Simulation summary

r²SCAN run on Ti2SiN (R-3m, no. 166) finished: D(E) averaged from about 0.2 eV below to about 0.2 eV above EF = 0.645 states/eV per atom, avg. Fermi velocity vF = 4.209 10⁵ m/s
r²SCAN run on Cr3N2 (R-3m, no. 166), under uniaxial strain of -1.6% in the [1-100] direction finished: D(E) averaged from about 0.2 eV below to about 0.2 eV above EF = 0.687 states/eV per atom, E(ε) − E(0) = 3.508 meV/atom, applied uniaxial stress (σ > 0 for tension) = -8.374 GPa
r²SCAN run on La2Rh3Ge (R-3m, no. 166), (0001)-plane biaxial strain: -4.5%, cell clamped out of plane finished: D(E) averaged from about 0.2 eV below to about 0.2 eV above EF = 0.476 states/eV per atom, E(ε) − E(0) = 74.36 meV/atom, direction-averaged in-plane stress σip (positive for tension) = -15.70 GPa
GGA-PBEsol run on gamma-MoC (P-6m2), -2% biaxial strain in the (0001) plane finished: D(E) averaged from about 0.2 eV below to about 0.2 eV above EF = 0.210 states/eV per atom, avg. Fermi velocity vF = 5.606 10⁵ m/s, E(ε) − E(0) = 21.46 meV/atom, direction-averaged in-plane stress σip (positive for tension) = -17.60 GPa
HSE run on Ni2AgCuIn2 (P3m1, no. 156) finished: D(E) averaged from about 0.2 eV below to about 0.2 eV above EF = 0.337 states/eV per atom
WC run on ZrMo3C2N2 (Pmmm, no. 47), at the lattice parameters of ZrNb3C2N2 finished: D(E) averaged from about 0.2 eV below to about 0.2 eV above EF = 0.683 states/eV per atom
OFR2 run on Au finished: D(E) averaged from about 0.2 eV below to about 0.2 eV above EF = 0.281 states/eV per atom, avg. Fermi velocity vF = 13.59 10⁵ m/s, polarization-averaged intraband plasma energy = 8.978 eV, (ρλ)_avg over directions = 8.399 10⁻¹⁶ Ω m² [expt.: plasma energy = 9 eV (approximate, Drude plasma energy)]
HSE run on VMn2 (I4/mmm, no. 139) finished: D(E) averaged from about 0.2 eV below to about 0.2 eV above EF = 0.768 states/eV per atom, avg. Fermi velocity vF = 3.897 10⁵ m/s, modulus of rigidity (Hill average) = 156.8 GPa, E_Hill = 392.4 GPa, elastic tensor component C11 = 511.7 GPa, elastic tensor component C12 = 124.4 GPa
LDA run on rutile CrO2 (remark: not the ground state) finished: D(E) averaged from about 0.2 eV below to about 0.2 eV above EF = 0.700 states/eV per atom, largest local magnetic moment (spin contribution) = 1.869 μB
rVV10 run on TaNbV4 (F-43m) finished: D(E) averaged from about 0.2 eV below to about 0.2 eV above EF = 1.646 states/eV per atom
BEEF-vdW run on Sn3Si2C3 (Fmm2, no. 42) finished: D(E) averaged from about 0.2 eV below to about 0.2 eV above EF = 0.499 states/eV per atom
HSE run on BaAgAl (P4/nmm, no. 129), at the lattice parameters of BaAgSn finished: D(E) averaged from about 0.2 eV below to about 0.2 eV above EF = 0.855 states/eV per atom
MN12-L run on LaPdZn2 (R3m, no. 160) finished: D(E) averaged from about 0.2 eV below to about 0.2 eV above EF = 0.631 states/eV per atom, avg. Fermi velocity vF = 4.398 10⁵ m/s
GGA-PBEsol run on TiRuNiAl (P4mm, no. 99) finished: D(E) averaged from about 0.2 eV below to about 0.2 eV above EF = 0.374 states/eV per atom, avg. Fermi velocity vF = 3.671 10⁵ m/s, modulus of rigidity (Hill average) = 96.90 GPa, E_Hill = 250.1 GPa, elastic tensor component C11 = 319.8 GPa, elastic tensor component C12 = 153.8 GPa
MS-B86bl run on TiTaNb2Ge2 (P4mm, no. 99) finished: D(E) averaged from about 0.2 eV below to about 0.2 eV above EF = 0.489 states/eV per atom
HSE run on BeZn2 (I4/mmm, no. 139) finished: D(E) averaged from about 0.2 eV below to about 0.2 eV above EF = 0.213 states/eV per atom